Compound	Symmetry	Method	Remark	Result
BiAg₂GeO₅	P1̄	r2SCAN+rVV10	-	largest local moment 0.41 Bohr magnetons; μ0M 0.00 T; lowest energy among non-FM spin configurations, referenced to FM -8 meV per magnetic atom
MnGe2O4(AsO4)	P1	hybrid DFT (HSE06)	the magnetic order is undecided	largest local moment 3.14 Bohr magnetons; μ0M 0.00 T; lowest energy among non-FM spin configurations, referenced to FM -1 meV per magnetic atom
Mn₃BaSe₄	P3₁21	DFT (r2SCAN)	the magnetic order is undecided	largest local moment 4.27 Bohr magnetons; μ0M 0.09 T; lowest energy among non-FM spin configurations, referenced to FM -113 meV per magnetic atom
Pd₃Ni₂Co₁₁	Pm3̄m	DFT (r2SCAN)	-	largest local moment 2.13 Bohr magnetons; μ0M 1.48 T; magnitude of the spin polarisation P at the Fermi energy 66 %
In₃NiO₆	P1̄	r2SCAN+U	the magnetic order is undecided	largest local moment 1.54 Bohr magnetons; μ0M 0.10 T; magnitude of the spin polarisation P at the Fermi energy 100 %; lowest energy among non-FM spin configurations, referenced to FM 0.0 meV per magnetic atom
Sc2RhO5	C2/c	DFT (r2SCAN)	-	largest local moment 0.50 Bohr magnetons; μ0M 0.00 T; lowest energy among non-FM spin configurations, referenced to FM -6 meV per magnetic atom
Cu₃V₅Nb₂	Pmm2	DFT (r2SCAN)	-	largest local moment 1.05 Bohr magnetons; μ0M 0.00 T; magnitude of the spin polarisation P at the Fermi energy 3 %
C15 Co₂Zr	Fd3̄m	DFT (r2SCAN)	-	largest local moment 1.39 Bohr magnetons; μ0M 0.56 T; magnitude of the spin polarisation P at the Fermi energy 33 %; lowest energy among non-FM spin configurations, referenced to FM 47.2 meV per magnetic atom
Ir₅RuMnMo	Amm2	DFT (r2SCAN)	-	largest local moment 3.41 Bohr magnetons; μ0M 0.00 T; magnitude of the spin polarisation P at the Fermi energy 0.00 %; lowest energy among non-FM spin configurations, referenced to FM -102 meV per magnetic atom
HfTi3O5	Pm	r2SCAN+U	-	largest local moment 1.17 Bohr magnetons; μ0M 0.00 T
Ru₂TiO₆	P4₂/mnm	r2SCAN+U	-	largest local moment 0.98 Bohr magnetons; μ0M 0.00 T; lowest energy among non-FM spin configurations, referenced to FM -171 meV per magnetic atom
V₃AuO₆	Cmc2₁	r2SCAN+U	the magnetic order is undecided	largest local moment 1.05 Bohr magnetons; μ0M 0.33 T; magnitude of the spin polarisation P at the Fermi energy 67 %; lowest energy among non-FM spin configurations, referenced to FM 0.0 meV per magnetic atom